DFT results

Task: estimate the r2SCAN+rVV10 result for monolayer MoS2, after adsorbing 2.9 H per nm² (1.40 nm² cell) (remark: a rebuilt layer, which a real surface needn't reach; from a provisional projection).
Answer: average ICOHP of the H-Mo bonds for added H coordinated to 2 Mo -2.07 eV and average covalent bond order ICOBI between H and Mo for newly added H bonded to 2 Mo 0.34